{"formula": "methylated amorphous SiO₂ with 2.8 Si-CH₃/nm² and 1.4 OH/nm² (model of SiOCH)", "case": "inhibitor layer of phenol (bound by phenol → C6H5O* + H*, opening a bond of the surface), 1.45 nm² cell", "xc": "rev-vdW-DF2//r2SCAN+rVV10", "remark": "r2SCAN+rVV10 missed its lab check on layers' densities and losses; one patch of a glass that a learned potential made; the slab may have a lower form; this layer may not form", "saturation coverage θ_sat (filled until no sites remain or further molecules gain over 0.5 eV less than the first) [molecules per nm²]": 3.4}
{"formula": "gas-phase H-loss channel [OsH₂]⁺ → [OsH]⁺ + H", "xc": "ωB97M-V//ωB97X-D3(BJ)", "remark": "not checked against measurements", "ΔE of dissociation at 0 K [eV]": 2.73}
{"formula": "Ge(100)-(2×1), with one Cl on each dimer atom", "case": "etch step (*Ge)GeCl3 + *Ge-Cl → *Ge-*Ge + GeCl4(g), where the two that stay were already bonded before the step (GeCl4 leaving, with a neighbour's Cl; once the site has reacted with 2 Cl2), 1.28 nm² cell", "xc": "HSE06-D3(BJ)//r2SCAN+rVV10", "remark": "r2SCAN+rVV10 missed its lab check on desorption; includes a rearrangement after desorption; includes the strain of a crowded layer", "energy to desorb the gaseous product [eV]": 0.05}
{"formula": "the gas-phase dissociative ionization e⁻ + IrCl2(OH) → IrCl2 + OH⁺ + 2 e⁻", "xc": "B2GP-PLYP-D3(BJ)//ωB97X-D3(BJ)", "remark": "not checked against measurements; a ground state's spin is unsure", "thermodynamic energy threshold E_thr at 0 K [eV]": 15.62}
{"formula": "AlN", "sg": "P63mc", "case": "Ga on Al's site at the prismatic stacking fault on (11-20), with a shift of 1/2[1-101], charge 0", "xc": "PBEsol on r2SCAN geometries", "remark": "not checked against measurements", "E_seg at the site nearest the fault plane, negative for binding [eV]": -0.050}
{"formula": "zinc-blende indium phosphide", "case": "substitutional H on the P site, charge +2, H relaxed off the site, no free-carrier scattering, 1e20 defects/cm³", "xc": "r2SCAN + T-matrix and Boltzmann transport", "remark": "this method missed its lab check on dopants that give free carriers; the defect's scattering is probably a little low", "lattice thermal conductivity at room temperature with defect scattering from force-constant changes only [W m-1 K-1]": 14.7}
{"formula": "reaction 8 Al(CH3CH(CH2)CH3)3(g) + Ta(CH3)3Cl2(g) → Al3Ta(s) + 3 Al(CH3CH(CH2)CH3)2(CH3)(g) + 2 Al(CH3CH(CH2)CH3)2Cl(g) + 14 CH3C(CH2)CH3(g) + 7 H2(g)", "xc": "rev-vdW-DF2", "remark": "this method missed its lab check, putting depositions too far uphill", "electronic energy of reaction [eV]": 7.21, "thermodynamic driving force as ΔG of reaction at 200 °C, each gas at 1 bar [eV]": -7.01, "thermodynamic driving force as ΔG of reaction at 300 °C, each gas at 1 bar [eV]": -9.55, "thermodynamic driving force as ΔG of reaction at 400 °C, each gas at 1 bar [eV]": -12.09}
{"formula": "diamond (carbon)", "case": "B–vacancy pair, charge +1, atom: B with 3 C at 1.54 Å, part of the defect", "xc": "r2SCAN ΔSCF", "remark": "such values missed their lab check, which had only other elements", "initial-state contribution to the B 1s core-level shift relative to substitutional B on the C site in charge state -1 [eV]": 3.65}
{"formula": "NaTl-type CdLi", "case": "r2SCAN structure", "xc": "r2SCAN + Boltzmann transport with a constant mean free path", "remark": "this method missed its lab check", "weak-field ordinary Hall coefficient at 295 K [×10⁻¹⁰ m³/C]": 0.660}
{"formula": "elementary step *BCl → *B + *Cl on Mo(110)", "xc": "RPBE//rev-vdW-DF2", "remark": "not checked against measurements", "ΔEr (each adsorbed species calculated separately) [eV]": -0.43}
{"formula": "the gas-phase dissociative ionization e⁻ + HCNH → HNC⁺ + H + 2 e⁻", "case": "parent molecule: iminomethyl radical", "xc": "B2GP-PLYP-D3(BJ)//ωB97X-D3(BJ)", "remark": "not checked against measurements", "thermodynamic energy threshold E_thr at 0 K [eV]": 13.40}
{"formula": "CrB-type HfAl(001) with a flat, clean surface", "case": "primitive surface cell", "xc": "r2SCAN + Boltzmann transport", "remark": "this method missed its lab check on pure metals", "fraction of drift momentum lost in surface scattering, 1 - p (0 if specular)": 0.052, "one surface's contribution to (ρ − ρ0)d in a thick film, averaged over all current directions [μΩ cm nm]": 1.17, "resistivity increase due to surface scattering times film thickness, per surface, for thick films carrying current along [100] [μΩ cm nm]": 0.46, "resistivity increase due to surface scattering times film thickness, per surface, for thick films carrying current along [010] [μΩ cm nm]": 1.88, "diffuse scattering fraction 1 - p before relaxation (0 for specular scattering)": 0.090, "surface-scattering contribution to the resistivity–thickness product per surface, thick-film limit, for fully diffuse scattering (p = 0) [μΩ cm nm]": 22.55}
{"formula": "PZT 50/50", "sg": "R3m, no. 160", "case": "substitutional P on the Ti site", "xc": "r2SCAN with HSE06 band edges", "remark": "this method missed its lab check", "highest stable defect charge state [e]": 1, "lowest stable charge state [e]": -1}
{"formula": "gas-phase reaction RuCl3 + H2 → RuHCl2 + HCl", "xc": "r2SCAN-D4//PBE0-D3(BJ)", "remark": "not checked against measurements", "ΔH_rxn at 298 K [kJ/mol]": 30.8}
{"formula": "gas-phase dissociative electron attachment e⁻ + CrO2HEt → Cr(O)HEt⁻ + O", "xc": "ωB97M-V//ωB97X-D3(BJ)", "remark": "not checked against measurements; unsure, as CCSD(T) disagrees; the double hybrid and the other functionals disagree", "thermodynamic energy threshold E_thr at 0 K [eV]": 2.92}
{"formula": "silicon-I", "case": "substitutional Ti, charge -1, spin 1/2, about D2d symmetry, nucleus: Ti with 4 Si at 2.50 Å, part of the defect and with the most spin", "xc": "r2SCAN on HSE06 geometries", "remark": "sensitive to the k-mesh", "atomic spin population (Voronoi partitioning) [electrons]": 0.593}
{"formula": "Na-doped wurtzite ZnO with 4.17% cation substitution and compensating O vacancies on 2.08% of O sites", "case": "stress-free, one quasi-random Zn46Na2O47 cell, single domain", "xc": "r2SCAN+rVV10", "remark": "not checked against measurements", "elastic tensor component C11 [GPa]": 192, "elastic tensor component C12 [GPa]": 122, "elastic tensor component C13 [GPa]": 107, "elastic tensor component C33 [GPa]": 194, "elastic tensor component C44 [GPa]": 33}
{"formula": "N_O in a-InGaZnO₄ (cooling rate 270 K/ps)", "case": "charge -1, as a nitride ion, with N bonded to Ga at 1.83 Å, Zn at 1.97 Å, Zn at 2.02 Å, In at 2.09 Å", "xc": "r²SCAN", "remark": "a learned potential made the glass", "highest defect-mode frequency in the harmonic, fixed-host approximation [1/cm]": 802, "Bader charge q_Bader of that N [e]": -1.58}
{"formula": "wurtzite GaN with Li on 16.7% of the cation sites and Nb on 16.7% of the cation sites", "case": "stress-free, one quasi-random Ga32Li8Nb8N48 cell", "xc": "HSE", "remark": "the same calculation in r2SCAN+rVV10 missed its lab check", "basal-plane high-frequency permittivity ε∞,11, 3 ∥ c": 5.85, "ε∞ (E ∥ c)": 6.12}
{"formula": "non-crystalline HfO₂ with 6.7 surface OH groups per square nanometer", "case": "inhibitor layer of chlorotrimethylsilane (bound by SiMe3Cl + H* → SiC3H9* + HCl), 1.19 nm² cell", "xc": "ωB97M-V//r2SCAN+rVV10", "remark": "r2SCAN+rVV10 missed its lab check on layers' densities and losses; one patch of a glass that a learned potential made", "differential reaction energy per molecule between coverages of 0 and 0.8 nm⁻² [eV]": -0.36, "differential reaction energy per molecule between coverages of 0.8 and 1.7 nm⁻² [eV]": -0.43, "differential reaction energy per molecule between coverages of 1.7 and 2.5 nm⁻² [eV]": -0.07, "differential reaction energy per molecule between coverages of 2.5 and 3.3 nm⁻² [eV]": 0.08}
{"formula": "CCl₂⁻ + CHCl⁺ ion-pair channel of gas-phase C₂HCl₃ under electron impact", "case": "parent molecule: trichloroethylene", "xc": "r2SCAN-D4//ωB97X-D3(BJ)", "remark": "not checked against measurements", "thermodynamic energy threshold E_thr at 0 K [eV]": 13.00}
{"formula": "SiF2 adsorbed on Si-terminated IrSi(011) (axes b < a < c)", "xc": "rev-vdW-DF2", "remark": "this method missed its lab check on binding energies", "harmonic ΔG_ads at 200 °C, 10 Pa [eV]": -1.50, "harmonic ΔG_ads at 300 °C, 10 Pa [eV]": -1.24, "harmonic ΔG_ads at 400 °C, 10 Pa [eV]": -0.98}
{"formula": "amorphous carbon-doped silicon oxide (SiCOH) with a methyl/Si molar ratio of unity (represented by Si₂₂C₂₂O₃₃H₆₆)", "case": "reaction Si-CH3 + HF → Si-F + CH4 of one molecule with one Si-CH3 bond, at one 1.85 Å bond picked for a low product, with the attacked Si bonded to 3 O and 1 C, and the leaving C to 3 H and 1 Si at angles of 110°, 110° and 113° to the bond", "xc": "transition-state theory on r2SCAN+rVV10", "remark": "not checked against measurements; the glass is a bond-switching model; may be several orders of magnitude too high; no tunnelling or back reaction", "common logarithm of the rate constant in s⁻¹ at T = 25 °C, given a molecule neighboring the bond": -17.6, "log₁₀ of the pseudo-first-order rate constant per bond in s⁻¹, in equilibrium with gas at 1 bar and 25 °C": -19.3}
{"formula": "titanium nitride", "sg": "Fm3̄m, no. 225", "case": "Naᵢ diffusion", "xc": "r²SCAN", "Bader charge of Na in the lowest-energy configuration [e]": 0.73, "magnetic moment of the sodium atom in the minimum-energy configuration [Bohr magnetons]": 0.0, "relaxation volume Ω_rel of the lowest-energy state [Å3]": 17.6, "shortest Na-N distance in the lowest-energy state [Å]": 1.99, "shortest Na-Ti distance in the lowest-energy state [Å]": 2.19}
{"formula": "the gas-phase dissociative ionization e⁻ + WOI → WO + I⁺ + 2 e⁻", "xc": "r2SCAN-D4//ωB97X-D3(BJ)", "remark": "not checked against measurements; includes a large, rough spin-orbit shift; a ground state's spin is unsure", "thermodynamic energy threshold E_thr at 0 K [eV]": 13.95}
{"formula": "aqueous [Cu(OH)2]⁻", "case": "linear, singlet", "xc": "B3LYP-D4/C-PCM with no outer waters", "copper–hydroxide bond length [Å]": 1.853}
{"formula": "gaseous SnMe2(SiH3)", "case": "name: dimethyl(silyl)tin", "xc": "ωB97X-D3(BJ)", "q_Hirshfeld(Sn) [e]": 0.28, "Hirshfeld partial charge on each Me ligand [e]": -0.11, "summed Hirshfeld charge of the atoms in the silyl ligand [e]": -0.06, "Hirshfeld spin density on Sn": 0.72, "Hirshfeld spin population of each methyl group bound to the central atom": 0.07, "sum of Hirshfeld atomic spin populations over the silyl ligand": 0.13}
{"formula": "free-standing fluorite-type CeO₂ (Fm-3m) nanosheet with (100) faces and 3 cation layers", "case": "bare", "xc": "one-shot HSE06 on r2SCAN+rVV10 orbitals and geometries", "remark": "not checked against measurements; one-shot gaps come out too wide in this compound; the k-mesh can miss a band edge", "χ (bulk CBM, two-surface average) [eV]": 3.57}
{"formula": "P4mm PbTiO₃(001) ferroelectric capacitor with SrO-terminated SrRuO₃(001) top and bottom electrodes in short circuit", "case": "17 cation planes thick, ending in TiO2, cubic perovskite SrRuO3 strained to fit the film, abrupt single-domain model, with Sn in place of all the outermost cations at its top interface, polarized toward the top interface", "xc": "HSE06 band edges on the r2SCAN+rVV10 line-up", "remark": "this method missed its lab check; sensitive to spin; a band edge is near the Fermi level in r2SCAN+rVV10, so carriers may spill into the film", "n-type Schottky barrier with polarisation pointing away from the interface [eV]": 1.78, "Schottky barrier for electrons ΦBn (P toward the contact) [eV]": 0.52, "hole barrier height for polarization directed away from the interface [eV]": 1.02, "hole barrier height for polarization directed toward the interface [eV]": 2.28}
{"formula": "amorphous oxide of Ga and Zn in the atomic ratio 1:1", "case": "Ga atom (bonded to 5 O; 3.78 Å from the defect) at an O vacancy (charge +2; the missing O was bonded to 1 Ga and 3 Zn; nearest metals Ga at 2.5 Å, Zn at 2.6 Å, Zn at 2.7 Å, Zn at 2.8 Å and Ga at 3.6 Å)", "xc": "HSE06 on r2SCAN geometries", "remark": "such values missed their lab check; a learned potential made the glass; includes a lasting rearrangement of the glass", "gallium-71 quadrupolar coupling C_Q [MHz]": 13.6}
{"formula": "cubic Laves phase Ir₂Lu", "case": "r2SCAN structure", "xc": "HSE", "ballistic conductance per unit area across the (001) plane [×10¹⁵ S/m²]": 0.353, "ballistic conductance per unit area across the (110) plane [×10¹⁵ S/m²]": 0.339, "ballistic conductance per unit area across the (111) plane [×10¹⁵ S/m²]": 0.340}
{"formula": "a (100) superlattice of rutile TiO2 and HfO2", "case": "5 and 1 cation planes in turn, stress-free, space group P2, the ideal rutile cell's axes", "xc": "r2SCAN+rVV10", "remark": "not checked against measurements; the rutile cell can't hold a distortion that may lower it; functionals disagree on whether it's polar; the cell is polar, so this may be a frozen ferroelectric's response; undoped rutile TiO2 comes out much too soft", "ionic polarisation (point-charge model, formal valences) [μC cm⁻²]": 9.7}